Simulation summary

Calculations on an As dangling bond backed by one each of As, Ga and In, with Se in the As position, near the interface of Al₂O₃ on As-terminated In₀.₅Ga₀.₅As(001) (0.9 Å into the In0.5Ga0.5As from interface 1, the upper As-terminated (001) face of In0.5Ga0.5As against Al2O3) with HSE06 (remark: one site in one model; not checked against measurements) yield a passivation reaction energy (negative if exothermic) exchanging atoms with trigonal Se and grey As (Fermi level at mid-gap of In0.5Ga0.5As) of -1.07 eV. With r2SCAN+rVV10, we obtain for the etch step (*Si)2(*SiCl)CCl + HCl(g) → (*Si)2CHCl + *SiCl2 (HCl breaking the C-Si dimer bond; C in place of the reacting Si atom) on Si(100)-2×1 with the dangling bond of every dimer atom saturated by one Cl (1.18 nm² cell) a change in the slab's outward dipole per simulation cell on going from the unreacted surface to the saddle point of -0.02 e Å, a Hirshfeld charge at the saddle point on the C atom taking part in the reaction of -0.20 e, a Hirshfeld charge at the saddle point on the Si atom taking part in the reaction of 0.21 e, a Hirshfeld charge at the saddle point on the Cl atom taking part in the reaction of -0.08 e, a Hirshfeld charge at the saddle point on the H atom taking part in the reaction of 0.03 e and a change in the slab's outward dipole per simulation cell from the unreacted surface to the products before desorption of 0.02 e Å. With rev-vdW-DF2, we obtain for the band of the C-C stretch of CH3 bonded to C (mixed with the wag of SiH2 bonded to N and O; the lower in wavenumber of 2 such; 2 modes per cell) at the reacting site before the step O-H* + O-SiH2(NEt2)* → (O)2SiH2* + HNEt2 (earlier: SiH2(NEt2)2 binds at O-H and loses NEt2 as HNEt2) on amorphous InGaZnO₄ with 6.9 OH/nm² (1.2 nm² cell) (remark: such values missed their lab check in r2SCAN+rVV10; one small patch, and a learned potential made the glass) a harmonic freq. (intensity-weighted avg.) of 904 1/cm. With rev-vdW-DF2, we obtain for the band of the rock of CH3 bonded to Al (the 2nd highest in wavenumber of 3 such; 4 modes per cell) at the reacting site after the step O-SiMe3* + Al2Me6 → O-Al2Me5* + SiMe4 (earlier: SiMe3(NMe2) binds at O-H and loses NMe2 as HNMe2) on hydroxylated α-Al₂O₃(0001) with a bridging OH density of 15.3 nm⁻² (1.4 nm² cell) (remark: not checked against measurements; the product may have lower forms) an absolute IR intensity A per cell (E-field perpendicular to the surface) of 98 km/mol.